Simulation summary

K2NiF4-type Ba2RuO4 (space group I4/mmm), (001) surface, 6.7 Å film / DFT (PBEsol) / surface formation energy: 0.5 J/m^2